Simulation summary

hydroxyl-terminated α-Al2O3(0001) (15.3 μ-OH/nm²), band of the symmetric Si-C stretch of CH3 bonded to Si (one mode per cell) at the reacting site after the step O-H* + O-SiMe2(NMe2)* → (O)2SiMe2* + HNMe2 (earlier: SiMe2(NMe2)2 binds at O-H and loses NMe2 as HNMe2), simulation cell of 1.4 nm²; r²SCAN+rVV10 (remark: the product may have lower forms); mean internuclear distance r of the bonds taking part in the stretch 1.878 Å; Cartesian spring constant between the bonded atoms along the internuclear axis 14.2 eV/Å²; assigned motion's contribution to the vibrational band 57 %
ordered Hf0.5Zr0.5O2 in Pc, vacancy-gallium pair (V_O–Ga_Hf), polar orthorhombic phase, Hf and Zr in alternate (001) planes, charge +2, spin 1/2, on the O site with 2 Hf and 1 Zr at a mean 2.11 Å, about C1 symmetry, nucleus: O with 1 Ga at 2.01 Å, 1 Zr at 2.32 Å and 1 Hf at 2.41 Å, with the most spin; DFT-HSE06; ¹⁷O A-tensor eigenvalue of smallest magnitude 74.5 MHz; principal component of A(¹⁷O) with the second-largest magnitude 76.0 MHz; ¹⁷O principal hyperfine coupling constant (largest in magnitude) -311 MHz; A_iso^core(¹⁷O) 111 MHz